Simulation summary

We ran PBEsol on Cu5Rh (110) (space group No. 123) (d_slab = 5.5 Å) and found that its work function is 4.85 eV.
We ran HSE06 on a neutral vacant germanium site (VGe) (site 2 of 2) in Ge4HfO8Sn (space group No. 10) (42 atoms/cell) and found that its mean outward shift of the defect site's first shell of neighbours is 0.207 Å and its largest shift of a host atom is 0.757 Å.
When Al2Mo4W (space group No. 160) is calculated with EAM (force field), the volume is 16.2 Å³ per atom.
We ran r2SCAN on ordered Ta1.5Nb1.5In (space group No. 107) and found that its transverse speed of sound in a polycrystal is 2.467 km/s and its elastic Debye temperature is 308.9 K.